First-principles data

We ran r²SCAN on monoclinic Fe3Pt4Ni2 (C2/m) and found that its minimum atomic pair distance r_min is 2.549 Å.

We ran r²SCAN on monoclinic CoRuP2 (P2_1/m) and found that its minimum atomic pair distance r_min is 2.225 Å.

When monoclinic Mg6SSe5 (C2/m) is calculated with HSE06, the minimum atomic pair distance r_min is 2.649 Å.

We ran HSE06 on monoclinic In3Ga2As4Sb (Cm) and found that its minimum atomic pair distance r_min is 2.464 Å.

We ran PBEsol on monoclinic Ag2Te2S (C2/m) and found that its minimum atomic pair distance r_min is 2.454 Å.

We ran r²SCAN on AuO (C2/c) and found that its minimum atomic pair distance r_min is 2.018 Å.

We ran r²SCAN on monoclinic CdSnO2 (P2_1/m) and found that its minimum atomic pair distance r_min is 2.043 Å.

We ran r²SCAN on Pd8SbSe2 (C2/m) and found that its minimum atomic pair distance r_min is 2.471 Å.

When σ-Ni2P2O7 is calculated with HSE06 (remark: not the ground state), the minimum atomic pair distance r_min is 1.519 Å.

We ran r²SCAN on HfZr2TiN4 (C2/m) and found that its minimum atomic pair distance r_min is 2.199 Å.

We ran r²SCAN on the (10-10) surface of rhombohedral LiSbF6 (R-3) (4.5 Å slab) (remark: doubtful) and found that its minimum atomic pair distance r_min is 1.507 Å.

We ran r²SCAN on Au3Ag2Zn2 (C2/m) and found that its minimum atomic pair distance r_min is 2.735 Å.